Calculated properties

| Compound | Symmetry | Theory | Bulk modulus B0 [GPa] | observed |
|---|---|---|---|---|
| SnNiCuPd | Pmn2₁, orthorhombic | MACE-MPA-0 (machine-learned potential) | 138 | - |
| AgCu2Co | P-6m2 | EAM (force field) | 121 | - |
| Co2PdSi6 | Immm | MACE-MPA-0 (machine-learned potential) | 164 | - |
| fcc hafnium | - | DFT (PBE) | 103 | Hf (P63/mmc): bulk modulus = 108.9 GPa (298 K) |